First-principles data

| Compound | Space group | Theory | Cell volume per atom [Å3/atom] |
|---|---|---|---|
| wurtzite Si0.5Ge0.5 | P6_3mc | Tersoff (force field) | 21.3 |